## In2V2O7 [Fd-3m, cubic]
r2SCAN+U results
compression modulus: 216 GPa

## Zr3Zn [P4/mmm, tetragonal]
DFT-r2SCAN results
compression modulus: 100 GPa

## Ta3Te2 [I4/mmm, tetragonal]
r2SCAN+rVV10 results
compression modulus: 69 GPa

## SrSnSi3O9 [P-6c2, hexagonal]
DFT-r2SCAN results
compression modulus: 119 GPa

## Rb5SbO5 [C2, monoclinic]
DFT-r2SCAN results
compression modulus: 29 GPa

## Mn3Pd4Pt [Cmmm]
DFT-r2SCAN results
compression modulus: 157 GPa

## BaSr4Ca [P4/mmm, tetragonal]
DFT-r2SCAN results
compression modulus: 12 GPa

## Zr2Mn3Fe [Ama2, orthorhombic]
DFT-r2SCAN results
compression modulus: 86 GPa

## Co2SbTe [P-6m2, hexagonal]
DFT-r2SCAN results
compression modulus: 87 GPa

## LaAu2Ge2 [P4/nmm, tetragonal]
DFT-r2SCAN results
compression modulus: 102 GPa

## Ni5PdPt4 [P4/mmm, tetragonal]
DFT-r2SCAN results
compression modulus: 222 GPa

## Y2RuZn [P4/mmm, tetragonal]
DFT-r2SCAN results
compression modulus: 83 GPa

## HfNbMo6 [Amm2]
DFT-r2SCAN results
compression modulus: 233 GPa

## Hg2O(NO3) [P21/c]
r2SCAN+rVV10 results
compression modulus: 45 GPa

## CaY2Pd3Al3 [Amm2, orthorhombic]
DFT-r2SCAN results
compression modulus: 89 GPa

## β-AgIO3
r2SCAN+rVV10 results
compression modulus: 44 GPa